{"compound": "AgCdCsTe₂", "space_group": "I4̄m2, no. 119", "system": "(100) slab, thickness t = 4.6 Å", "method": "DFT (r2SCAN)", "calculated energy gap [eV]": 1.56}
{"compound": "AuFePt₂", "space_group": "R3̄m, no. 166", "system": "(112̄0) slab, thickness t = 8.3 Å", "method": "hybrid DFT (HSE06)", "calculated energy gap [eV]": 0.00}
{"compound": "Se₃Sn", "space_group": "P2₁/m, no. 11", "system": "(100) slab, thickness t = 11.2 Å", "method": "hybrid DFT (HSE06)", "calculated energy gap [eV]": 0.49}
{"compound": "LaNiRhSbSn", "space_group": "P4/nmm, no. 129", "system": "(100) slab, thickness t = 8.8 Å", "method": "hybrid DFT (HSE06)", "calculated energy gap [eV]": 0.00}